First-principles data

1. a-SiO2 (4.1 OH/nm²), MoOF4 adsorbed on a full inhibitor layer of (dimethylamino)trimethylsilane (bound by SiMe3(NMe2) + H* → SiC3H9* + C2H7N; 2.8 per nm²), surface cell area 1.45 nm²: transition-state theory on HSE06-D3(BJ)//r2SCAN+rVV10 (remark: not checked against measurements; one patch of a glass that a learned potential made; the slab has a lower form; with estimated vibrations) log10 of the rate constant for non-dissociative desorption in s⁻¹ at 250 °C 12.1, log10 of the rate constant for non-dissociative desorption in s⁻¹ at 400 °C 13.0